Computed values

Na4O5S (No. 15) by DFT-r2SCAN → net magnetic moment μ 0.00 Bohr magnetons per atom
AuCaIn (No. 62) by DFT-PBE → net magnetic moment μ 0.00 Bohr magnetons per atom